Calculated properties

Compound  Space group  System  Functional  Remark  Strain energy per atom [meV/atom]
ordered Mg0.5Zn0.5TiO3  R3, #146  (0001) plane strained biaxially by +1%  PBE+U  doubtful: it includes the strain energy of another functional's geometry  1.146